Simulation summary

pristine (101) facet of anatase TiO2, surface O atom (bonded to O and 2 Ti; 1.8 Å below the adsorbate-free surface's top heavy atom; one of 2 alike) beside reacted XeF2 (split into Xe (with no bond to the surface) and 2 × F (on Ti)), adsorption density 0.86 nm⁻² / PBEsol ΔSCF on r2SCAN+rVV10 geometries (remark: its lab check passed, but had no case like this; other products may be lower; less sure, as electrons probably drifted into a level that the hole pulls down) / O 1s binding energy (referenced to the vacuum level of the adsorbate-free surface, calibrated to one measured line): 538.01 eV / O 1s core-level shift with respect to the substrate line: 2.34 eV
HfO2 (space group Pca2_1), Ta_Hf-Zr_Hf complex, charge 0, spin 1/2, about C1 symmetry, nucleus: Ta with 7 O at 2.02 to 2.26 Å, part of the defect and with the most spin / DD-PBE0 on HSE06 geometries (remark: transition-metal guests' couplings missed their lab check; the electron may be partly the host's own; the orbital term is left out, and may be large; the isotropic part lacks core polarization) / ¹⁸¹Ta anisotropic hyperfine parameter b (A∥ = a + 2b): -75.1 MHz
subsurface interstitial O under the Cu(111) surface, the most weakly bound atom of an adsorbed layer of 9.9 O atoms/nm² (5 per cell), with the others left on the surface, most stable site 2.15 to 4.3 Å deep / rev-vdW-DF2 (remark: the layer reconstructs the surface, and other reconstructions may be lower; a whole plane shifted sideways, so it may depend on the slab's size; metastable, as a structure with a displaced host atom lies lower) / signed vertical distance of O above the clean slab's top atoms: -2.04 Å / O–Cu NN distance: 1.97 Å / r(O···O) to the closest other O in the layer: 3.78 Å / AIM atomic charge q_O: -1.01 e
amorphous In-Zn-O with In:Zn = 1:2, Zn atom (bonded to 5 O; to 4 O without the defect; 2.56 Å from the defect) at interstitial H (charge +1; as a hydroxyl; nearest metals Zn at 2.4 Å, Zn at 2.5 Å, Zn at 2.6 Å, Zn at 2.7 Å and In at 2.7 Å) / r²SCAN (remark: such values missed their lab check; a learned potential made the glass; the sign means little, as η is near 1) / electric quadrupole interaction constant C_Q(⁶⁷Zn): -12.0 MHz / asymmetry η_Q of the quadrupole coupling tensor: 1
the gas-phase ion-pair formation e⁻ + Ge(OH)(iPr-amd) → Ge(OH)⁺ + iPr-amd⁻ + e⁻, iPr-amd: N,N'-diisopropylacetamidinato / B2GP-PLYP-D3(BJ)//ωB97X-D3(BJ) (remark: not checked against measurements) / minimum energy thermochemically required for the reaction at 0 K: 8.76 eV
amorphous In-Ga oxide (In:Ga = 1:5), O atom (bonded to 2 In and 1 Ga; 3.84 Å from the defect) at interstitial H (charge -1; as H on metal; nearest metals Ga at 1.5 Å, Ga at 2.2 Å, Ga at 2.6 Å, Ga at 3.2 Å and Ga at 3.3 Å) / r²SCAN (remark: such values missed their lab check; a learned potential made the glass; usually not the lowest form at this charge) / ¹⁷O quadrupolar coupling constant C_Q: -3.04 MHz / asymmetry η_Q of the quadrupole coupling tensor: 0.84
HCl adsorbed on the mixed aluminum/iridium-terminated (110) face of IrAl already covered with 7.8 chlorine atoms per square nanometer, lateral cell area: 1.02 nm² / optB88-vdW//rev-vdW-DF2 (remark: the same calculation in rev-vdW-DF2 missed its lab check on clean surfaces) / surface binding energy of the adsorbate, E_b (negative if bound): -0.20 eV / change in adsorption energy relative to the clean surface (positive = weaker binding): 0.10 eV
first-order saddle point in the aqueous H3O⁺ acid hydrolysis of the Al-N bond of the Al(OH)F(H2O)-NHAl(OH)2(H2O) cluster modelling AlN, 3 further explicit waters, etchant at 1 mol/L, hydrolysis; at this point: Al-N breaks and H transfer / ωB97M-V/SMD//B3LYP-D4 / Al-N WBO (bond to leaving group): 0.12 / IAO charge on the central Al atom: 1.56 e / IAO charge on the leaving N: -1.06 e